DFT results

r2SCAN + one-dimensional multiphonon theory with HSE06 coupling gives Mo on Si's site in 3C-SiC (space group F-43m) (net spin 1 μB at charge +1 and 2 μB at charge 0) (remark: from an extrapolated curve; other routes probably dominate; such values missed their lab check badly, and real capture can be far faster) a direct multiphonon capture cross-section at 300 K (hole capture at charge 0) of 2.1e-23 cm².